{"formula": "YPdBC", "case": "(100) film, approximately 9 Å thick, indexed in the ordered unit cell, with Cu on the outermost Pd sites", "xc": "PBEsol", "electronic density of states near the Fermi level (within about 0.2 eV) [states/eV per atom]": 0.306}
{"formula": "La3RhSe2", "sg": "I4/mmm", "case": "(110) surface, 12.1 Å film", "xc": "HSEsol", "electronic density of states near the Fermi level (within about 0.2 eV) [states/eV per atom]": 0.438}
{"formula": "Pd2Te3", "sg": "#167", "xc": "MGGAC", "electronic density of states near the Fermi level (within about 0.2 eV) [states/eV per atom]": 0.512}
{"formula": "VNi", "sg": "#129", "case": "(110) face, slab thickness = 10.4 Å", "xc": "r2SCAN+rVV10", "electronic density of states near the Fermi level (within about 0.2 eV) [states/eV per atom]": 0.954}
{"formula": "Pd3CuIn2", "sg": "P4/mmm", "case": "(110) surface, 4.6 Å film", "xc": "HSE06", "electronic density of states near the Fermi level (within about 0.2 eV) [states/eV per atom]": 0.378}
{"formula": "Mn2FeGe", "case": "(110) film, about 8 Å thick, with Re for the outermost Mn", "xc": "r2SCAN", "electronic density of states near the Fermi level (within about 0.2 eV) [states/eV per atom]": 0.742, "spin polarization around the Fermi energy [%]": -9.45, "largest local spin magnetic moment μ_spin [μ_B]": 2.505}
{"formula": "LaYNiCu", "sg": "#38", "case": "(010) face, slab thickness = 11.3 Å", "xc": "PBEsol", "electronic density of states near the Fermi level (within about 0.2 eV) [states/eV per atom]": 0.857}
{"formula": "SrNi2Si2", "sg": "#139", "case": "(101) face, slab thickness = 3.7 Å", "xc": "r2SCAN", "remark": "doubtful", "electronic density of states near the Fermi level (within about 0.2 eV) [states/eV per atom]": 0.589}
{"formula": "Ru5Ni2", "sg": "#166", "xc": "HSE03", "electronic density of states near the Fermi level (within about 0.2 eV) [states/eV per atom]": 1.032}
{"formula": "Mg6RhAg", "sg": "I4/mmm", "case": "(100) surface, 9.1 Å film", "xc": "sX-LDA", "electronic density of states near the Fermi level (within about 0.2 eV) [states/eV per atom]": 0.349}
{"formula": "W3MoC4", "sg": "Imm2", "case": "(100) surface, 4.3 Å film", "xc": "r2SCAN+SOC", "electronic density of states near the Fermi level (within about 0.2 eV) [states/eV per atom]": 0.623}
{"formula": "AgSn", "sg": "#87", "case": "(110) face, slab thickness = 15.0 Å", "xc": "HSE12s", "electronic density of states near the Fermi level (within about 0.2 eV) [states/eV per atom]": 0.346}
{"formula": "Sr2Au2Al", "sg": "Fdd2", "case": "(100) surface, 8.1 Å film", "xc": "LDA", "electronic density of states near the Fermi level (within about 0.2 eV) [states/eV per atom]": 0.504}
{"formula": "Mg3Y3Ir2Au", "case": "(10-10) film, approximately 13 Å thick, indexed in the ordered unit cell, with Sc on the outermost Y sites", "xc": "HSE06", "electronic density of states near the Fermi level (within about 0.2 eV) [states/eV per atom]": 0.510}
{"formula": "La2AsTe", "sg": "P4/mmm", "xc": "AM05", "electronic density of states near the Fermi level (within about 0.2 eV) [states/eV per atom]": 0.406, "average band velocity magnitude at E_F [10⁵ m/s]": 6.487}
{"formula": "Hf2ZrTiTe8", "sg": "#12", "case": "sheet, 1L", "xc": "N12", "electronic density of states near the Fermi level (within about 0.2 eV) [states/eV per atom]": 0.340}
{"formula": "IrRh2In4", "case": "(10-11) film, approximately 8 Å thick, indexed in the ordered unit cell, with Pb on the outermost In sites", "xc": "PBEsol", "electronic density of states near the Fermi level (within about 0.2 eV) [states/eV per atom]": 0.613}
{"formula": "TmAu2", "sg": "#139", "case": "(001) face, slab thickness = 9.0 Å", "xc": "TASK", "electronic density of states near the Fermi level (within about 0.2 eV) [states/eV per atom]": 2.182, "spin polarization around the Fermi energy [%]": -84.26, "largest local spin magnetic moment μ_spin [μ_B]": 1.368}
{"formula": "CoPdP", "sg": "#129", "case": "(100) face, slab thickness = 8.9 Å", "xc": "HSE06", "electronic density of states near the Fermi level (within about 0.2 eV) [states/eV per atom]": 0.250}
{"formula": "TiSnSe4", "sg": "C2/m", "case": "sheet, 4 layers", "xc": "rVV10", "electronic density of states near the Fermi level (within about 0.2 eV) [states/eV per atom]": 0.336}
{"formula": "Hf5MoRu4", "sg": "#123", "case": "(101) face, slab thickness = 12.6 Å", "xc": "HSE06", "electronic density of states near the Fermi level (within about 0.2 eV) [states/eV per atom]": 0.351}
{"formula": "Pd3Se2", "sg": "R32", "case": "(0001) surface, 10.4 Å film", "xc": "optB88-vdW", "electronic density of states near the Fermi level (within about 0.2 eV) [states/eV per atom]": 0.727}
{"formula": "MnFeAl", "sg": "P4/nmm", "xc": "PBEsol", "electronic density of states near the Fermi level (within about 0.2 eV) [states/eV per atom]": 0.990, "spin polarization around the Fermi energy [%]": 32.21, "Hill-averaged shear modulus G_H [GPa]": 112.2, "E_VRH [GPa]": 278.3, "elastic stiffness c11 [GPa]": 293.3, "elastic stiffness c12 [GPa]": 89.62}
{"formula": "Pt2Pd2Ni5", "sg": "#12", "xc": "HSE06", "electronic density of states near the Fermi level (within about 0.2 eV) [states/eV per atom]": 0.306, "spin polarization around the Fermi energy [%]": -30.30, "largest local spin magnetic moment μ_spin [μ_B]": 1.301}